{"formula": "K2NiF4-type Eu₂O₄Ti", "case": "U: 5, valence: 2", "xc": "r²SCAN+U, with Eu²⁺ and U = 5 eV", "highest filled 4f level in r2SCAN+U [eV]": 2.1, "bottom of the unoccupied 4f states (r2SCAN+U) [eV]": 12.7}
{"formula": "EuF₆Nb", "sg": "P1̄", "case": "U: 5, valence: 2", "xc": "r²SCAN+U, with Eu²⁺ and U = 5 eV", "highest filled 4f level in r2SCAN+U [eV]": -0.8, "bottom of the unoccupied 4f states (r2SCAN+U) [eV]": 10.1}
{"formula": "GaHSiYb", "sg": "P3m1", "case": "U: 7, valence: 2", "xc": "r²SCAN+U, with Yb²⁺ and U = 7 eV", "highest filled 4f level in r2SCAN+U [eV]": -2.0}